Within RPBE on rescaled r2SCAN geometries, a freestanding [110]-oriented nanowire, 1.33 nm in diameter, of titanium trialuminide (Al3Ti) [I4/mmm] (D022 structure, 48 atoms per repeat, as Al36Ti12) is found to have a maximum atomic magnetic moment of 1.04 μ_B, a min. on-site moment μ_min (negative if antiparallel to μ_max) of -0.03 μ_B and a net total of the atom-resolved magnetic moments (48-atom cell) of 2.88 μ_B. Within RPBE on rescaled r2SCAN geometries, a substrate-free layer, 2.32 nm thick, parallel to the (0001) plane of vanadium disilicide (VSi2) [P6222] (11 atomic layers) is found to have a maximum atomic magnetic moment of 1.18 μ_B, a min. on-site moment μ_min (negative if antiparallel to μ_max) of -0.01 μ_B and a net total of the atom-resolved magnetic moments (33-atom cell) of 2.92 μ_B. Within PBEsol on rescaled r2SCAN geometries, a freestanding [110]-oriented nanowire, 1.94 nm in diameter, of cobalt disilicide (CoSi2) [Fm-3m] (89 atoms per repeat, as Co30Si59) is found to have a maximum atomic magnetic moment of 0.00 μ_B. Cleavage through a sheet of interstitial B in the (10-10) plane of TaN [P-6m2] (WC-type structure, 2.95 B per nm² or 1 per 4 primitive cells of the plane, neutral cell, cut between atomic planes 1.70 Å apart, with N outermost on one side and Ta on the other) was studied in r²SCAN (remark: r2SCAN probably overstates the clean faces' magnetism), where its maximum atomic moment m_max at a rigid cleavage opening of 0.9 Å equals 0.20 μ_B, its maximum atomic moment m_max at a rigid cleavage opening of 1.4 Å equals 0.50 μ_B, its maximum atomic moment m_max at a rigid cleavage opening of 2.2 Å equals 0.47 μ_B and its maximum local magnetic moment at large rigid separation equals 0.45 μ_B. A freestanding [10-10]-oriented nanowire, 0.44 nm in diameter, of tantalum heminitride (Ta2N) [P-3m1] (6 atoms per repeat, as Ta4N2) was studied in PBEsol on rescaled r2SCAN geometries (remark: functionals differ widely on its moments), where its maximum atomic magnetic moment equals 0.00 μ_B.